{"formula": "ZrCuSiAs-type LaZnAsO", "sg": "P4/nmm", "case": "Li atom occupying a Zn lattice site", "xc": "DD-RSH-CAM", "(0/-1) level relative to the valence band maximum [eV]": 0.01, "(0/-1) level's depth below the conduction band minimum [eV]": 1.55}
{"formula": "triclinic Hf7 O16 Ti1", "sg": "P1", "case": "N atom occupying an O lattice site, Wyckoff position 1a (0.88, 0.13, 0.76)", "xc": "hybrid DFT (HSE06)", "remark": "further charges may be stable", "(+3/+2) level relative to the valence band maximum [eV]": 1.52, "(+3/+2) level's depth below the conduction band minimum [eV]": 3.23, "(+2/-1) level relative to the valence band maximum [eV]": 1.59, "(+2/-1) level's depth below the conduction band minimum [eV]": 3.16}
{"formula": "monoclinic LiAuF4 (lithium tetrafluoroaurate)", "sg": "C2/c", "case": "antisite Li on the Au sublattice", "xc": "DD-RSH-CAM", "remark": "further charges may be stable", "(0/-1) level relative to the valence band maximum [eV]": 4.17, "(0/-1) level's depth below the conduction band minimum [eV]": 3.86, "(-1/-2) level relative to the valence band maximum [eV]": 4.71, "(-1/-2) level's depth below the conduction band minimum [eV]": 3.32}
{"formula": "trigonal Hg1 Mg1 S2", "sg": "P3m1", "case": "Hg self-interstitial", "xc": "hybrid DFT (HSE06)", "remark": "further charges may be stable", "(+2/0) level relative to the valence band maximum [eV]": 1.48, "(+2/0) level's depth below the conduction band minimum [eV]": 0.25}